DFT results

DFT (r2SCAN) predicts that Cd₃Hg₂ (space group C2/m, No. 12) (remark: doubtful: it relaxed to a cell whose proportions differ from the given one's by over 8%) has a bulk elastic modulus of 47 GPa.

PET-OMat-S (machine-learned potential) predicts that Sn₂InCu₆Rh₃ (space group C2/m, No. 12) (under +3% shear between [010] and [100]) (remark: without LO-TO splitting) has a highest phonon wavenumber at q = 0 (without LO–TO splitting) of 232 cm^-1.

DFT (r2SCAN) gives Au₃PtSr₂ (space group R3̄m, No. 166) an atomic volume of 22.0 Å^3/atom.

DFT (PBEsol) gives AlHf₂N (space group C2/m, No. 12) an atomic volume of 15.5 Å^3/atom.